Calculated properties

## As2Se3 [Pnma], on the lattice of As2S3
rVV10 results
remark: without LO-TO splitting
highest optical phonon frequency at Γ: 255 cm^-1

## tetragonal In7PSb6 [I-4m2]
HSE06 results
calculated minimum vertical band gap: 0.283 eV

## trigonal Ga4In2As5Sb [P3m1]
PET-MAD-S 1.6 (machine-learned potential) results
remark: without LO-TO splitting
highest optical phonon frequency at Γ: 267 cm^-1

## tetragonal ordered In2.5Ga0.5S4 [I-4], [110] axis strained uniaxially by -2%
PBEsol results
lowest optical-branch frequency at the BZ center (negative for an imaginary mode): 32.31 cm^-1

## tetragonal AgLaPt [P4/nmm], with the lattice vectors of MgLaPt
PBEsol results
phonon-limited basal-plane resistivity at 300 K: 16.81 μΩ·cm
phonon contribution to the c-axis resistivity at 300 K: 19.46 μΩ·cm
λ: 0.279
electron mean free path at 300 K: 10.52 nm

## cubic TiRu4Pt [F-43m]
SCAN+rVV10 results
near-Fermi-level density of states (DOS, window half-width ≈ 0.2 eV): 1.524 states/eV per atom

## cubic TaIrSi [F-43m]
LDA results
remark: without LO-TO splitting
highest optical phonon frequency at Γ: 291 cm^-1

## trigonal Ge6SSeTe4 [P3m1], biaxially strained by -2% in the (0001) plane
rSCAN results
calculated band gap: 0.19 eV

## rhombohedral Hf2WAl3 [R-3m], [0001] axis strained uniaxially by +3%
PET-OMAD-S (machine-learned potential) results
lowest optical-branch frequency at the BZ center (negative for an imaginary mode): 93.64 cm^-1

## B1 indium nitride, [111] axis strained uniaxially by -0.5%
HSE06 results
calculated minimum vertical band gap: 1.931 eV
strain-induced change in total energy: 0.328 meV per atom
uniaxial stress (tension positive): -1.682 GPa
experimental value: unstrained InN (P63mc): band gap = 0.7 eV (300 K, direct)

## monoclinic SrSeF6 [C2/m]
r2SCAN results
remark: without LO-TO splitting
highest optical phonon frequency at Γ: 569 cm^-1

## Hf5Co [P4/mmm]
BEEF-vdW results
bulk modulus K: 119 GPa

## monoclinic ordered In0.5Ga0.25Al0.25As0.75P0.25 [Cm], (001) plane strained biaxially by +2%, remaining dimensions unchanged
HSE06 results
remark: without LO-TO splitting
highest optical phonon frequency at Γ: 339 cm^-1

## tetragonal AgGaSe2 (silver gallium selenide) [P-4m2]
LDA results
remark: doubtful: it includes the strain energy of another functional's geometry
E_form: -0.34 eV/atom
experimental value: AgGaSe2 (I-42d): formation enthalpy = -0.6203 eV/atom (298 K, EMF)

## cubic CdLaYAl [F-43m]
MACE-MPA-0 (machine-learned potential) results
volume per atom: 27.1 Å3/atom

## monoclinic PdP2 (palladium diphosphide) [C2/c], uniaxial [001] strain of -2.4%, laterally clamped
evGW0@r²SCAN results
calculated band gap: 0.63 eV
experimental value: unstrained PdP2 (C2/c): band gap = 0.65 eV

## orthorhombic ordered Zr0.5Ti0.5N [Pmmn]
PET-MAD-S 1.6 (machine-learned potential) results
volume per atom: 10.9 Å3/atom

## tetragonal ZnIn2SnN4 [I-4], with the lattice vectors of ZnGa2SnN4
HSE06 results
calculated minimum vertical band gap: 1.331 eV

## cubic MgS2 [Pa-3], biaxially strained by +1% in the (001) plane
r2SCAN results
strain-induced change in total energy: 1.525 meV per atom
average in-plane stress (tensile positive): 1.345 GPa

## monoclinic InGaSTe2 [Cc], biaxially strained by -1.5% in the (001) plane
LDA results
strain-induced change in total energy: 3.183 meV per atom
average in-plane stress (tensile positive): -1.228 GPa

## trigonal LiZrSe2 [P-3m1], uniaxial [0001] strain of +1.5%, laterally clamped
PBEsol results
near-Fermi-level density of states (DOS, window half-width ≈ 0.2 eV): 0.392 states/eV per atom
mean Fermi velocity ⟨vF⟩: 5.339 10⁵ m/s
strain-induced change in total energy: 1.211 meV per atom
uniaxial stress (tension positive): 1.330 GPa

## rhombohedral RbTlGe2Cl6 [R3]
r2SCAN results
remark: doubtful: it relaxed to a cell whose proportions differ from the given one's by over 8%
lowest optical-branch frequency at the BZ center (negative for an imaginary mode): 31.84 cm^-1
direction-averaged optical dielectric constant: 3.343
directionally averaged long-wavelength refractive index: 1.828

## hexagonal AgRu2 [P63/mmc]
optB88-vdW results
near-Fermi-level density of states (DOS, window half-width ≈ 0.2 eV): 1.155 states/eV per atom

## rhombohedral ordered Ba0.8Ca0.2S [R-3m]
PBEsol results
directional harmonic mean hole mass ⟨1/mh*⟩⁻¹: 0.655 m0
VRH shear modulus G: 27.09 GPa
isotropic Young's modulus in the Voigt–Reuss–Hill (VRH) scheme: 68.52 GPa
elastic stiffness c11: 80.18 GPa
elastic stiffness c12: 28.36 GPa